Simulation summary

crystal & space group & case & functional & remark & result \\
\hline
C & Fd$\bar{3}$m & substitutional Mo, charge +1, spin 1/2, about C2v symmetry, nucleus: C with 4 C at 1.50 to 1.56 Å, 2.57 Å from the atom with the most spin, mean of 4 alike & DD-PBE0 on HSE06 geometries & - & ¹³C Fermi contact term a 28.8 MHz; dipolar ¹³C hyperfine coupling constant T (A∥ = a$_{iso}$ + 2T) 2.49 MHz; site spin magnetisation (Voronoi-cell integration) 0.018 electrons \\
4H-CSi & P6$_3$mc & interstitial C complexed with Sc substituting for Si, 4H polytype, charge 0, spin 1/2, on the quasi-cubic site of Si, about Cs symmetry, nucleus: C with 4 Si at 1.86 to 1.91 Å, 3.49 Å from the atom with the most spin & r²SCAN on HSE06 geometries & in a test radical the isotropic part was over 25% off the all-electron value & ¹³C Fermi contact term a 8.15 MHz; dipolar ¹³C hyperfine coupling constant T (A∥ = a$_{iso}$ + 2T) 1.85 MHz \\